First-principles data

compound	system	method	shortest N(adsorbate)-Ta(surface) bond length [Å]
N2 adsorbed on bare Ta(110)	coverage 0.81 per nm², intact	rev-vdW-DF2	2.07